Calculated properties

1. Ru2Ge (No. 189): DFT (PBEsol) C33 358.7 GPa, C44 120.0 GPa, ν_VRH 0.345, longitudinal acoustic velocity (polycrystalline average) 5.798 km/s, isotropic aggregate VS 2.818 km/s, Debye temperature (elastic) 390.4 K
2. Gd2S3-type Sc2O3: hybrid DFT (HSE06) formation energy per atom -3.58 eV/atom; vs experimental value: Sc2O3 (Ia-3): formation enthalpy -1909.9 kJ/mol, or -3.959 eV/atom (298 K)
3. Sr2TiPt4Ga3 (No. 115): SevenNet-l3i5 (machine-learned potential) formation energy per atom -0.86 eV/atom
4. MnCo2Ga3 (No. 123), P = 12 GPa: rSCAN mean density of states in a window of roughly ±0.2 eV centred on EF 0.331 states/eV per atom, spin polarization ratio near the Fermi energy -0.64 %, maximum atom-resolved spin moment 2.557 μ_B
5. Na2MnSnO4 (No. 10), opposite spins on successive (100) layers: DFT (r2SCAN) mass density 4.982 g/cm3, average distance from each atom to its closest neighbor 2.175 angstrom
6. MnCd2 (No. 123): hybrid DFT (HSE06) (remark: not the ground state; doubtful: it includes the strain energy of another functional's geometry) formation energy per atom 0.20 eV/atom
7. C6H14Cl4CoN2 (P21/c): r2SCAN+rVV10 maximum atom-resolved spin moment 2.535 μ_B
8. Ta6O (No. 12), P = 3 GPa: DFT (r2SCAN) mean atomic volume 16.1 Å³ per atom
9. Zr2CoGe (No. 11), +1% isotropic strain within the (010) plane: DFT (PBEsol) mean density of states in a window of roughly ±0.2 eV centred on EF 0.943 states/eV per atom, E_strained − E_unstrained 1.758 meV atom⁻¹, avg. in-plane stress (+ = tension) 1.625 GPa
10. LiAg2Cl3 (No. 63): DFT (PBEsol) (remark: doubtful: it relaxed to a cell whose proportions differ from the given one's by over 8%) average electron effective mass 0.32 mₑ
11. Sc3Au2Zn2In2 (No. 8): DFT (r2SCAN) mean atomic volume 19.4 Å³ per atom
12. Bi3SbS3 (No. 11), +2% isotropic strain within the (100) plane: hybrid DFT (HSE06) calculated Eg 0.94 eV